{"compound": "glassy InGaZnO4", "system": "Zn atom (neighbours O at 1.89 and 1.99 Å; H at 1.57 Å; nearest metal Zn at 2.94 Å; 1.57 Å from the defect) at an O vacancy holding one H (charge +1; as H on metal; the missing O was bonded to 1 Ga and 2 Zn; nearest metals Zn at 1.8 Å, Zn at 2.6 Å, Ga at 3.5 Å, Zn at 3.6 Å and Zn at 3.6 Å)", "method": "LAK on r²SCAN geometries", "remark": "such values missed their lab check; a learned potential made the glass; includes a lasting rearrangement of the glass", "⁶⁷Zn NMR quadrupolar coupling parameter C_Q [MHz]": 54.3, "quadrupole asymmetry parameter η": 0.50}